We ran PBE0-D3(BJ)//ωB97X-D3(BJ) on the gas-phase ion-pair formation e⁻ + InCl2(NMe2) → InCl(NMe2)⁺ (as loosely held pieces) + Cl⁻ + e⁻ (remark: not checked against measurements) and found that its thermochemical threshold energy at 0 K is 5.52 eV.
When the gas-phase dissociative electron attachment e⁻ + Ti(allyl)Cl3 → TiCl3 + allyl⁻ is calculated with r2SCAN-D4//ωB97X-D3(BJ) (remark: not checked against measurements), the thermochemical threshold energy at 0 K is 1.50 eV.